r²SCAN+rVV10 gives the etch step (*O)3Si(CH3) + HF(g) → (*O)3SiF + CH4(g) (HF replacing CH3) on amorphous SiO2 with 4.1 Si-CH3 per nm² (at the Si that starts bonded to O at 1.61, O at 1.64, O at 1.66 and C at 1.84 Å, whose 1.84 Å bond breaks, 1.45 nm² cell) (remark: one patch of a glass that a learned potential made; one site of one small amorphous model; charges from the smooth valence density) a Bader charge of the reacting Si atom at the transition state of 3.17 e, a Bader charge of the reacting C atom at the transition state of -0.67 e, a Bader charge of the reacting F atom at the transition state of -0.79 e and a Bader charge of the reacting H atom at the transition state of 0.53 e.